DFT results

HSEsol run on triclinic PtNi3La4O10 (P-1) finished: computed bandgap energy = 2.8 eV
HSE06 hybrid DFT run on trigonal ordered Ga0.5Al0.5As (P3m1) finished: computed bandgap energy = 1.6 eV
HSE06 hybrid DFT run on Ga7P2AsSb4 (R3m) finished: computed bandgap energy = 0.0 eV
HSE06 hybrid DFT run on cubic SnOs2Zr (Fm-3m) finished: computed bandgap energy = 1.1 eV